Simulation summary

tetragonal Li₂ScBS₄ (#82)
functional: r2SCAN meta-GGA
formation energy from the elements: -1.33 eV per atom